Crystal  Symmetry  System  Method  Remark  Result
In3AlN3P  P3m1  -  DFT-LDA  -  electronic density of states near the Fermi level (within about 0.2 eV) 0.086 states/eV per atom
GeSiO4  I4_1md, no. 109  -1.5% biaxial strain in the (001) plane  r2SCAN meta-GGA  without LO-TO splitting  highest phonon wavenumber at q = 0 (without LO–TO splitting) 946 1/cm
ZrSn2S2Se4  Cm, no. 8  at 4 GPa  rev-vdW-DF2  -  cell volume per atom 22.8 Å3/atom
K2TeI2Br2  Pmmn  -  r2SCAN meta-GGA  -  electron effective mass m* 0.58 m_e